Computed values

We ran r²SCAN+rVV10 on Cu adatom on Cu(110), 3% biaxial tension and found that its shortest interatomic distance to Cu at the top of the lowest hopping barrier is 2.31 Å, its saddle-point height over the outermost atom of the clean surface, lowest-energy hopping path is 1.05 Å, its net atomic charge from Bader analysis at the saddle of the easiest hop is 0.00 e and its magnitude of the Hirshfeld atomic spin population N↑ − N↓ of the adatom at the easiest hop's saddle point is 0.00 μ_B.